| compound | symmetry | functional | remark | result |
|---|---|---|---|---|
| HfZr2Ag | P4/mmm | DFT (PBEsol) | without LO-TO splitting | highest phonon wavenumber at q = 0 (without LO–TO splitting) 181 cm-1 |
| Ca2Cu4SeS3 | Cm | hybrid DFT (HSE06) | - | formation energy per atom -1.10 eV per atom |